First-principles data

| formula | space group | system | theory | remark | result |
|---|---|---|---|---|---|
| Ba3InO | Pm-3m | - | r²SCAN | - | E_f -1.40 eV atom⁻¹ |
| ScInAl2O6 | P-3m1 | - | HSE06 | - | lattice parameter a 3.238 Å; unit-cell edge length c 11.67 Å; density 4.852 g/cm3; average nearest-neighbor distance 1.922 Å; smallest first-neighbour distance of aluminum 1.857 Å; longest Al bond length in the first coordination shell 1.882 Å |
| HfPtO4 | I41md | - | r²SCAN | - | density 10.27 g/cm3; average nearest-neighbor distance 2.012 Å; lattice parameter a 6.678 Å; unit-cell edge length c 6.349 Å; mean distance between the hafnium site and the 6 closest atoms 2.066 Å |
| TaTiCN | P-6m2 | - | PBEsol | - | cell volume per atom 10.5 Å^3/atom |
| ZrTiPdIn | P4mm | - | PBEsol | doubtful | average band velocity magnitude at EF 2.782 10⁵ m/s |
| Ag2HfAs2 | P-3m1 | - | PBEsol | - | cell volume per atom 19.4 Å^3/atom |
| Sn5GeS2Se2Te2 | Cm | - | r²SCAN | doubtful: the cell and its end members may not have kept one structure | energy of mixing ΔE_mix (reference states: Ge3SSeTe and Sn3SSeTe, both in space group Cm) 11.34 meV atom⁻¹ |
| LiSrCuF6 | P312 | +2.25% strain along the [1-100] axis, no transverse cell relaxation | PBEsol+DMFT | - | highest long-lived on-site d-electron moment in the paramagnetic (PM) phase 1.792 μB; largest unscreened (instantaneous) d-shell local moment 1.840 μB |
| zinc-blende indium mononitride | - | -2.4% axial strain in the [111] direction | PBEsol | - | energy difference ΔE with respect to the unstrained lattice 5.567 meV atom⁻¹; axial stress under uniaxial loading (tensile positive) -4.695 GPa |
| Al3Co2 | P-3m1 | - | AM05 | without LO-TO splitting | highest optical phonon frequency at Γ 402 cm^-1 |
| Ir4CuPd5 | P2/m | - | PBEsol | - | polycrystalline longitudinal elastic wave velocity vl 5.048 km/s; transverse acoustic velocity vT in polycrystalline form 2.647 km/s; Debye temperature from elastic constants 365.2 K |
| TaW2CN2 | Amm2 | - | PBEsol | - | electron-phonon resistivity at 300 K 31.2 μΩ-cm |
| BeCuAgGeTe4 | I-4 | - | HSE06 | doubtful | calculated energy band gap 0.28 eV |
| Cu4Al | C2/m | - | SevenNet-l3i5 (machine-learned potential) | - | cell volume per atom 12.3 Å^3/atom |
| GeSc2Te4 | R-3m | +1% biaxial strain in the (0001) plane | rVV10 | - | lowest optical phonon frequency at Γ (imaginary shown as negative) 40.95 cm^-1 |
| V4C | I4_1/amd | - | PET-OMat-S (machine-learned potential) | - | E_f -0.21 eV atom⁻¹ |
| Al2B4AsP3Sb2 | Cm | - | r²SCAN | - | cell volume per atom 17.2 Å^3/atom |
| Au3SeF2 | Immm | - | MS-PBEl | - | near-Fermi-level density of states (DOS, window half-width ≈ 0.2 eV) 0.218 states/eV per atom |
| Tl2MgF4 | I4/mmm | - | HSE06 | - | calculated lowest direct band-gap energy E_dir 4.813 eV |
| ScInSnAl | Pmmm | - | HSE06 | - | near-Fermi-level density of states (DOS, window half-width ≈ 0.2 eV) 0.390 states/eV per atom; Hill shear modulus 26.00 GPa; aggregate Young's modulus Y (VRH) 69.42 GPa; Poisson's ratio (Hill) 0.335; polycrystalline longitudinal elastic wave velocity vl 4.209 km/s; transverse acoustic velocity vT in polycrystalline form 2.095 km/s |
| CaHg2Zn2Te5 | R3m | - | r²SCAN | without LO-TO splitting | highest optical phonon frequency at Γ 230 cm^-1 |
| Mg2Ge2As3P | C2 | - | r²SCAN | - | average bond length from P to its 4 closest atoms 2.443 Å; average bond length from As to its 4 closest atoms 2.522 Å |
| half-Heusler ZrRhBi | - | (001) biaxial strain, ε = -2% | r²SCAN | - | lowest optical phonon frequency at Γ (imaginary shown as negative) 152.6 cm^-1; mean high-frequency relative permittivity 17.07; zero-frequency electronic refractive index (directional average) 4.132 |
| KRbH2F4 | I422 | - | r²SCAN | - | static dielectric constant κ 6.7 |